First-principles data

Calculations on aqueous [Pt(C2H3N3)(OH)4(H2O)] (octahedral, singlet, ligand bound by 1 ring N, protonated at ring N; ligand, in any protonation state: 1,2,4-triazole) with B3LYP-D4/C-PCM with 12 explicit outer waters yield a mean bond length from Pt to the ligand's ring N of 2.027 Å, a mean bond length from Pt to hydroxide of 2.009 Å, a mean bond length from Pt to water of 2.073 Å, a number of hydrogen bonds donated to the outer waters of 6 and a number of hydrogen bonds accepted from the outer waters of 8.